Computed values

Q: What does RPBE//r2SCAN+rVV10 give for the reaction Al* + 3 F* + 3 C2H6(g) → Al vacancy + Al(C2H5)3(g) + 3 HF(g) at a top Al atom (originally bonded to 6 F) on six-coordinate site of α-AlF₃(011̄2) (1.92 nm² surface cell) (remark: r2SCAN+rVV10 missed its lab check on which materials etch)?
A: The overall energy of reaction per atom etched is 9.31 eV.

Q: What does HSE06-D3(BJ)//r2SCAN+rVV10 give for the etch reaction SnF4(s) + 2 HCOOH(g) → SnF2(HCOO)2(g) + 2 HF(g) of solid SnF₄ (space group I4/mmm) (remark: only r2SCAN+rVV10 has a lab check's verdict)?
A: The overall energy of reaction per atom etched is 1.30 eV.